DFT results

compound; system; theory; remark; energy of adsorption of the unreacted species (exothermic taken as negative) [eV]; overall reaction energy ΔE (isolated reactants → isolated products) [eV]; E(adsorbed products before desorption) − E(separated reactants) [eV]; energy of desorption of the volatile reaction product [eV]
(101) surface of α-cristobalite SiO2 with 4.9 Q³ silanols per nm²; reaction O-H* + Nb(OEt)5 → O-Nb(OEt)4* + EtOH (first ligand exchange), A_cell = 1.63 nm²; HSE06-D3(BJ)//r2SCAN+rVV10 with a ωB97M-V cluster correction; not checked against measurements; -1.61; -1.07; -2.06; 0.98